Simulation summary

Formula  System  Functional  Remark  Log10 of the net rate per site in s⁻¹, ignoring competing reactions (250 °C)  Log10 of the net rate per site in s⁻¹, ignoring competing reactions (400 °C)  Log10 of the net rate per site in s⁻¹, ignoring competing reactions (550 °C)
amorphous SiO₂ with 4.1 OH/nm²  reaction O-H* + MoCl5 → O-MoCl4* + HCl at a full inhibitor layer of trimethoxy(phenyl)silane (bound by SiPh(OMe)3 + H* → SiC8H11O2* + CH4O; 2.1 per nm²), less one molecule per cell,, 1.45 nm² cell, gas at 10 Pa  transition-state theory on optB88-vdW//r2SCAN+rVV10  not checked against measurements; one patch of a glass that a learned potential made; the reference layer relaxed to a lower form; the slab has a lower form; with estimated vibrations  1.0  0.7  0.5